O vacancy with added 2 Cl near the interface of SiO2 on Si(001) (model 2), Si side of interface 1, d = 0.8 Å
functional: r2SCAN
remark: one site in one model; one charge is only metastable; includes a wider rearrangement of the stack; the same calculation in HSE06 missed its lab check
transition level above valence band of Si (+2/0): -1.09 eV
transition level above valence band of Si (+1/0): -2.01 eV
transition level above valence band of Si (0/-1): 2.41 eV